First-principles data

In experiments on Mn3Pt (Cu3Au type, Pm-3m), the ordered moment is 3 μB (for Mn, 77 K, atomically ordered). GGA-PBEsol predicts that cubic Mn₃Pt in #223 has an average DOS within approximately ±0.2 eV of the Fermi level of 1.445 states/eV per atom, a spin polarisation of the electronic states near the Fermi level of 16.01 % and a maximum local spin moment of 0.511 μB.